DFT results

We ran r2SCAN meta-GGA on MnMgSe2 [R3m] (remark: not the ground state; doubtful: it includes the strain energy of another functional's geometry) and found that its formation energy is -1.18 eV/atom. We ran DFT-LDA on Ba4Se3S5 [P1] and found that its volume is 28.6 Å³/atom.